{"compound": "Cd2Mg2OF6", "space_group": "Fd-3m, cubic", "method": "r2SCAN+rVV10", "self-trapped hole (STH) binding energy [eV]": 0.73, "hole polaron level above the VBM [eV]": 1.90}
{"compound": "B-Nb2O5", "space_group": "C2/c, monoclinic", "method": "r2SCAN", "Wulff-averaged surface energy [J/m2]": 0.88, "Wulff area fraction of the main facet family [%]": 33, "equilibrium crystal shape (ECS) flatness": 1.08, "elongation of the equilibrium morphology": 1.33, "sphericity (Wulff construction)": 0.90, "formation energy of a 5-nanometer particle [eV/atom]": -2.801}
{"compound": "Pd3Rb2S4", "space_group": "Fmmm, orthorhombic", "system": "H at an interstitial site", "method": "the study of a defect (r2SCAN, against HSE06's band edges, with one trapped carrier's self-interaction removed)", "E_form (mid-gap Fermi level, growth conditions favoring the defect) [eV]": 1.62}
{"compound": "Ti2C", "space_group": "Fd-3m", "method": "r2SCAN", "crystallographic density D_x [g/cc]": 4.47, "decomposition energy ΔE_d (compound minus competing phases) [meV/atom]": 5, "E_coh [eV/atom]": 6.41, "total density of states (TDOS) at E_F [per eV per atom]": 0.38}
{"compound": "FeTbSi", "space_group": "P4/nmm, tetragonal", "method": "r2SCAN", "B_0 [GPa]": 93}
{"compound": "Co4Fe3Ge", "space_group": "P4/mmm, tetragonal", "method": "r2SCAN", "B_0 [GPa]": 200}
{"compound": "Pd2Nb", "space_group": "I4/mmm, tetragonal", "system": "(112) surface", "method": "r2SCAN", "surface energy γ [J/m2]": 2.10}
{"compound": "Ba3Si4Se", "space_group": "R3c, rhombohedral", "method": "r2SCAN", "formation energy per atom [eV/atom]": -0.89}